Simulation summary

PBE gives FePtLiNi in Pmmm a net magnetic moment of 0.99 μB/atom.

PBEsol gives CaHfIrO$_{6}$Sr in I$\bar{4}$, tetragonal (under uniaxial strain of +0.75% in the [100] direction) a net magnetic moment of 0.09 μB/atom.

PBE predicts that RuCoNi2Al4 in R-3m (+1.6% biaxial strain in the (0001) plane, other dimensions held) has a net magnetic moment of 0.16 μB/atom.

WC predicts that CsCl-type CoSi in Pm-3m has a net magnetic moment of 0.25 μB/atom.

r2SCAN gives Fe6SnGe2Si3 in P3m1 a net magnetic moment of 0.89 μB/atom.

PBEsol gives CrFe$_{3}$O$_{6}$ in R3, rhombohedral ((0001) in-plane biaxial strain of +2%, no out-of-plane cell relaxation) a net magnetic moment of 0.20 μB/atom.

PBE+D3(BJ) gives CuIMgP in R3m, rhombohedral a net magnetic moment of 0.07 μB/atom.

SCAN predicts that CuGaInO$_{4}$ in R3m, rhombohedral (under uniaxial strain of +2% in the [0001] direction) has a net magnetic moment of 0.15 μB/atom.

PBEsol predicts that CoFeMnNi$_{5}$ in Pmm2, orthorhombic ((001) in-plane biaxial strain of +1%, no out-of-plane cell relaxation) has a net magnetic moment of 1.32 μB/atom.

PBE gives CoAg2Al in P3m1 (remark: doubtful) a net magnetic moment of 0.26 μB/atom.

WC predicts that NaCl-type gadolinium monosulfide (remark: not the ground state) has a net magnetic moment of 3.40 μB/atom.

r2SCAN+rVV10 gives MoS$_{3}$TeTi in P3m1, trigonal a net magnetic moment of 0.12 μB/atom.